| formula | space group | theory | net spin moment [μB per atom] |
|---|---|---|---|
| NaAgHg2F6 | R3 | r2SCAN meta-GGA | 0.00 |
| boron trichloride | P6₃/m | r²SCAN+rVV10 | 0.00 |
| germane | C2/c | r²SCAN+rVV10 | 0.00 |
| KAs | P2₁2₁2₁ | r2SCAN meta-GGA | 0.00 |